DFT results

r2SCAN+rVV10 gives Tl2TcBr6 (Fm-3m) an n-type DOS effective mass of 1.5 m0, a N$_c$ at 300 K of 4.7e+19 per cm³, an energy difference from the first conduction band to the next with the same spin of 0.13 eV, an effective mass (holes) of 2.2 m0, a density of states effective mass of holes of 7.0 m0 and an effective density of states in the valence band at 300 K of 4.7e+20 per cm³. r2SCAN predicts that tetragonal FeNi$_2$Pt$_6$ intermetallic (P4$_2$/mnm) has an intraband plasma frequency of 4.64 eV, a √⟨v_F²⟩ of 4.46 ×10⁵ m/s, a resistivity–mean free path product (ρλ) of 11.3 ×10⁻¹⁶ Ω m², a ħω_p,min of 4.46 eV, a largest principal plasma frequency of 4.73 eV and a ρλ product along the best axis of 11.0 ×10⁻¹⁶ Ω m². r2SCAN gives ScTaCr4 (F-43m) a L* (CIELAB colour) of 85, an a* of -1, a CIELAB b* (+ yellow, − blue) of 5 and a C* of 5. r2SCAN+rVV10 gives trigonal copper palladium telluride (Cu$_2$PdTe$_6$) (P$\bar{3}$1m) a C$_{abs}$/V of a small sphere in water (400–700 nm) of 15 μm²/μm³ and a C$_{abs}$/V of a small sphere in water (700–1350 nm) of 2.1 μm²/μm³.